Formula; Space group; Method; Remark; Result
LiCdInS₂; P3m1; DFT-PBEsol; without LO-TO splitting; highest zone-center phonon 377 cm-1
KBaIr4Sb4; Cmmm; r2SCAN+rVV10; -; volume 24.5 Å³/atom